Calculated properties

orthorhombic molybdenum monoboride, biaxial ε∥ = +3.6%, (100) plane by r2SCAN meta-GGA → DOS within ~0.2 eV of EF 0.462 states/eV per atom, Fermi-surface average of vF 5.840 10⁵ m/s, total energy per atom referenced to zero strain 49.58 meV/atom, mean in-plane stress (negative in compression) 20.35 GPa
TiVCo2Bi2 (P-4m2) by MS0 (remark: doubtful) → DOS within ~0.2 eV of EF 0.361 states/eV per atom, electron spin polarization in an energy window around EF 97.81 %, largest local magnetic moment (spin contribution) 1.896 Bohr magnetons
InCuAg₂ (P4/mmm, #123) by vdW-DF-cx → DOS within ~0.2 eV of EF 0.289 states/eV per atom, Fermi-surface average of vF 11.60 10⁵ m/s
MnPt8 (I4/mmm) by rev-vdW-DF2 → DOS within ~0.2 eV of EF 1.238 states/eV per atom, electron spin polarization in an energy window around EF 26.33 %, largest local magnetic moment (spin contribution) 3.600 Bohr magnetons
VNb2 (I4/mmm), on the lattice of VW2 by r2SCAN meta-GGA → DOS within ~0.2 eV of EF 1.358 states/eV per atom, Fermi-surface average of vF 4.522 10⁵ m/s, unscreened plasma energy averaged over polarisation directions 8.137 eV, Drude ħω_p (ab-plane component) 8.422 eV, direction-averaged ρλ 4.148 10⁻¹⁶ Ω m², in-plane ρ0 × λ (⊥ c) 3.816 10⁻¹⁶ Ω m²
TaMg₄O₅ (I4/m, #87) by LDA+SOC → DOS within ~0.2 eV of EF 0.483 states/eV per atom
AlGa₂ZnBa (I-4m2, #119), +1% uniaxial deformation along [001] by DFT (PBEsol) → DOS within ~0.2 eV of EF 0.321 states/eV per atom, total energy per atom referenced to zero strain 0.452 meV/atom, σ_uniaxial (tensile > 0) 0.669 GPa
NiFeRe (P3m1, #156) by DFT (PBEsol) (remark: not the ground state) → DOS within ~0.2 eV of EF 1.435 states/eV per atom, Fermi-surface average of vF 2.687 10⁵ m/s, electron spin polarization in an energy window around EF -21.64 %, largest local magnetic moment (spin contribution) 1.800 Bohr magnetons
CoIrW₂ (P4/mmm, #123), at the lattice parameters of W₂IrRh by WC → DOS within ~0.2 eV of EF 0.655 states/eV per atom, Fermi-surface average of vF 4.769 10⁵ m/s
B19 PdTi, biaxial ε∥ = -1.2%, (100) plane by DFT (PBEsol) → DOS within ~0.2 eV of EF 1.156 states/eV per atom, Fermi-surface average of vF 3.121 10⁵ m/s, total energy per atom referenced to zero strain 3.459 meV/atom, mean in-plane stress (negative in compression) -2.937 GPa
CoAl (cobalt aluminide) (Pmmn, #59) by DFT-LDA → DOS within ~0.2 eV of EF 0.875 states/eV per atom, Fermi-surface average of vF 2.060 10⁵ m/s, largest local magnetic moment (spin contribution) 0.000 Bohr magnetons
Mg4PdGa (I422) by HSE06 hybrid DFT → DOS within ~0.2 eV of EF 0.277 states/eV per atom, elastic stiffness c11 67.19 GPa, elastic stiffness c12 75.59 GPa, elastic stiffness c13 34.08 GPa, elastic stiffness c33 116.2 GPa, elastic stiffness c44 30.99 GPa